Formula, Symmetry, Theory, Remark, Hole effective mass (harmonic mean over directions) [m0]
BeAg₂GeO₄, I4̄, DFT-PBEsol, -, 2.741
ordered GaP₀.₈Sb₀.₂, Cm, DFT-r2SCAN, doubtful, 0.210
PbCd₃Se₃S, Cm, DFT-r2SCAN, doubtful, 1.054
K₂PtSeS, C2/c, DFT (LDA), doubtful, 1.242